Simulation summary

AlMg6O8 (#225), neutral O monovacancy (5-fold site), 60-atom cell, from the pure elements
functional: MS-B86bl
remark: doubtful: it includes the strain energy of another functional's geometry
defect formation energy: 0.2 eV

(11-20) lithium antimonate surface (#167), 5.2 Å film
functional: DFT-HSE06
mean nearest-neighbour (NN) spacing: 1.918 Å
film thickness (nucleus to nucleus): 4.576 Å
shortest interatomic distance d_min: 1.837 Å

CaInBr3 (Cmcm), (110) surface, 8.0 Å film
functional: DFT-HSE06
surface formation energy: 0.2 J/m2

CoIr2Pt (#99)
functional: OFR2
electronic DOS in a window of about ±0.2 eV centered on the Fermi energy: 1.089 states/eV per atom
average electron speed at the Fermi level: 3.885 10⁵ m/s
spin polarisation of the electronic states near the Fermi level: -15.88 %
highest spin magnetic moment among all atomic sites: 1.560 Bohr magnetons